{"formula": "cesium chromium telluride (CsCrTe₂)", "sg": "R3̄m, #166", "case": "neutral vacancy on the Te sublattice, 28-atom cell", "xc": "r²SCAN", "net spin magnetic moment per cell [Bohr magnetons]": 23, "largest single-site spin moment (m_max) [Bohr magnetons]": 3.719}
{"formula": "Sc3Zn2In", "sg": "P4/mmm", "case": "Ti substituting for Sc (8-fold site), 1 in 12", "xc": "HSE", "remark": "doubtful", "net spin magnetic moment per cell [Bohr magnetons]": 0.523}